{"compound": "ScTiB₄", "space_group": "Pmmm, #47", "method": "r2SCAN meta-GGA", "formation energy [eV/atom]": -1.00}
{"compound": "Sc₂Nb₂C₃", "space_group": "P4/mmm, #123", "system": "(1 0 0) face", "method": "r2SCAN meta-GGA", "surface energy [J/m2]": 1.46}
{"compound": "La2MgTe4", "space_group": "I-4m2", "system": "temperature: 300", "method": "Boltzmann equation in PET-MAD, on a structure that the potential relaxed and DFT didn't", "mean lattice thermal conductivity at 300 K by the Boltzmann equation in a learned potential [W/(m K)]": 3.11, "lattice thermal conductivity in its best direction at 300 K by the Boltzmann equation in a learned potential [W/(m K)]": 3.59, "lattice thermal conductivity in its worst direction at 300 K by the Boltzmann equation in a learned potential [W/(m K)]": 2.16, "ratio of the best direction's lattice thermal conductivity to the worst's at 300 K by the Boltzmann equation in a learned potential": 1.66, "mean lattice thermal conductivity with one isotope of each element at 300 K by the Boltzmann equation in a learned potential [W/(m K)]": 3.20, "mean width of the phonons, as a share of their frequency, at 300 K by the Boltzmann equation in a learned potential [%]": 1.00}
{"compound": "TaAsO₅", "space_group": "P1̄, #2", "method": "r2SCAN meta-GGA", "density [g/cm³]": 7.57, "energy above competing phases [meV/atom]": 107, "cohesive energy [eV/atom]": 5.65}
{"compound": "YMg₉", "space_group": "Cmmm, #65", "method": "r2SCAN meta-GGA", "magnetic moment [μB/atom]": 0.00}
{"compound": "Rb3HgO(PO4)", "space_group": "Cm", "method": "r2SCAN meta-GGA", "bulk modulus [GPa]": 13}
{"compound": "Si₂O(BO₃)₂", "space_group": "P321, #150", "method": "r2SCAN meta-GGA", "volume [Å³/atom]": 13.1}
{"compound": "Ba₂ZrSbO₆", "space_group": "R3, #146", "method": "r2SCAN with independent particles and HSE06's gap, where absorption reaches 1 per μm", "remark": "by direct transitions alone, 0.11 eV above the indirect gap", "photon energy at which absorption reaches 1 per μm [eV]": 3.29}
{"compound": "KNaMg₂H₂F₄", "space_group": "P4/mmm, #123", "method": "HSE06 hybrid DFT", "computed least direct gap [eV]": 6.87}
{"compound": "Zn₁₆Zr₁₅TiN₃₂", "space_group": "P3m1, #156", "method": "r2SCAN meta-GGA", "hydrostatic piezoelectric coefficient [pC/N]": 0.7, "least principal strain coefficient in a field along the polar axis [pC/N]": -0.5, "largest piezoelectric shear coefficient [pC/N]": 29.9, "largest coupling of a shear thickness vibration [%]": 11.9}
{"compound": "RbPrCdS₃", "space_group": "P6₃mc, #186", "method": "HSE06 hybrid DFT", "remark": "4f levels left out", "computed band gap [eV]": 3.01}
{"compound": "CuPd₃O₄", "space_group": "Pnnm, #58", "method": "r2SCAN+U", "computed least direct gap [eV]": 0.30}
{"compound": "SrLaMn₂Sn₂", "space_group": "P4mm, #99", "method": "r2SCAN meta-GGA", "largest atomic moment [μB]": 4.17, "magnetisation [T]": 0.00, "size of the spin polarisation at Fermi level [%]": 0.00, "lead of parallel spins over the best other order [meV per magnetic atom]": -102}
{"compound": "HgS", "space_group": "C2/c", "system": "temperature: 900, bands: hse06, carriers: electrons, doping: 19", "method": "phonons at Γ and the response to a field (r2SCAN+rVV10)", "static permittivity, as AMSET was given it": 19.1, "polar phonon's effective energy [meV]": 17}
{"compound": "MgPo", "space_group": "F4̄3m, #216", "system": "temperature: 300, mass of: Mg, mass: 209.0", "method": "Boltzmann equation in r2SCAN, with Mg's mass set to 209", "share of the lattice thermal conductivity that is tunnelling between modes at 300 K by the Boltzmann equation in r2SCAN, with one element's mass changed [%]": 1.09, "share of the heat-carrying phonons' scattering that is by four-phonon collisions at 300 K by the Boltzmann equation in r2SCAN, with one element's mass changed [%]": 21.7, "free path beyond which half of the heat is carried at 300 K by the Boltzmann equation in r2SCAN, with one element's mass changed [nm]": 145.4, "lattice thermal conductivity along a at 300 K by the Boltzmann equation in r2SCAN, with one element's mass changed [W/(m K)]": 4.93, "lattice thermal conductivity along b at 300 K by the Boltzmann equation in r2SCAN, with one element's mass changed [W/(m K)]": 4.93, "lattice thermal conductivity along c at 300 K by the Boltzmann equation in r2SCAN, with one element's mass changed [W/(m K)]": 4.93}
{"compound": "Ni₃Ge", "space_group": "Pmmn, #59", "system": "(0 1 0) face, NSP calculation", "method": "r2SCAN meta-GGA", "work function [eV]": 4.97}
{"compound": "TaSbN₂", "space_group": "R3̄m, #166", "method": "r2SCAN+rVV10, for the best-conducting or the mean polarisation", "remark": "above a zero of ε1 at 2.43 eV that is too damped to count", "energy of the lowest plasmon for the best-conducting or the mean polarisation [eV]": 14.02}
{"compound": "Sc2PtAuSnSb", "space_group": "Pmm2", "method": "HSE06 hybrid DFT", "magnetic moment [μB/atom]": 0.00}
{"compound": "double perovskite Sr₂CoTeO₆", "method": "r2SCAN+U", "density-of-states mass of the electrons [mₑ]": 0.43, "density-of-states mass of the holes [mₑ]": 2.65, "electrons' least distance to the next band, among the states near their edge [eV]": 0.71, "electron mass in the lightest direction [mₑ]": 0.40, "electron mass in the heaviest direction [mₑ]": 0.46, "distance from the electrons' edge to the other spin's [eV]": 0.00}
{"compound": "Ga8Te7Se5", "space_group": "P1", "method": "DD-r2SCANH with spin-orbit coupling", "computed band gap [eV]": 1.53}
{"compound": "BaTl₂O", "space_group": "P4/nmm, #129", "method": "r2SCAN meta-GGA", "magnetic moment [μB/atom]": 0.00}
{"compound": "Pb₃MnTe₄", "space_group": "Pm3̄m, #221", "method": "r2SCAN+rVV10", "largest atomic moment [μB]": 4.66, "magnetisation [T]": 0.00, "lead of parallel spins over the best other order [meV per magnetic atom]": -16}
{"compound": "LuCo2Si2", "space_group": "I4/mmm", "method": "a learned potential", "height above the crystal of the lowest other structure that a search finds, as a learned potential, and not DFT, relaxes both [meV per atom]": 77}
{"compound": "Sc3CoC4", "space_group": "Immm", "method": "r2SCAN meta-GGA", "formation energy [eV/atom]": -0.53}